{"compound": "LaCl3(10-10)", "system": "ligand transfer Cl* + Zn(C2H5)2 → C2H5* + ZnCl(C2H5), which hands C2H5 to a top La atom (originally bonded to 8 Cl), 1.96 nm² cell", "method": "RPBE//r2SCAN+rVV10", "remark": "r2SCAN+rVV10 missed its lab check on barriers; a lower path may exist", "intrinsic activation energy (relative to the adsorbed reactant) [eV]": 0.98, "transition-state energy relative to the separated reactants [eV]": 1.38, "backward barrier from the adsorbed product state [eV]": 0.02, "effective barrier including desorption, defined as the largest rise from any state to a later state [eV]": 1.38}
{"compound": "reaction of adsorbed Ni(tmeda)Cl₂ with adsorbed AlH₂ to give adsorbed Ni(tmeda)Cl and adsorbed AlH₂Cl on Al-terminated NiAl(100)", "system": "tmeda: tetramethylethylenediamine", "method": "harmonic transition-state theory on optB88-vdW//rev-vdW-DF2", "remark": "the same calculation in rev-vdW-DF2 missed its lab check on barriers; the barrier may be too low, as DFT didn't follow the whole path; the barrier may be far too high, as the path may not begin at the reactant's lowest pose", "log10(kf/s⁻¹) at 200 °C, per site at unit coverages": 4.9, "log10(kf/s⁻¹) at 300 °C, per site at unit coverages": 6.5, "log10(kf/s⁻¹) at 400 °C, per site at unit coverages": 7.6, "log10(k_rev/s⁻¹) at 300 °C, per site at unit coverages": 5.9}
{"compound": "wurtzite BeO", "space_group": "P63mc", "system": "Re on Be's site", "method": "DFT-r2SCAN", "distance between Re and its nearest neighbor O in the +1 charge state [angstrom]": 1.92, "distance of the Re atom from the lattice site, charge +1 [angstrom]": 0.30, "distance between Re and its nearest neighbor O in the 0 charge state [angstrom]": 1.97, "distance of the Re atom from the lattice site, charge 0 [angstrom]": 0.39, "distance between Re and its nearest neighbor O in the -1 charge state [angstrom]": 2.05, "distance of the Re atom from the lattice site, charge -1 [angstrom]": 0.38}
{"compound": "α-quartz SiO₂ (0001), 9.7 F/nm²", "system": "etch step (*O)SiF3 + Cl2(g) → *OCl + SiClF3(g) (Cl2 breaking the last Si-O back bond; once the site has reacted with 1 HF), surface unit cell of 1.44 nm²", "method": "r2SCAN+rVV10", "transition-state Bader charge of the reacting O atom [e]": -1.33, "transition-state Bader charge of the reacting Si atom [e]": 3.32}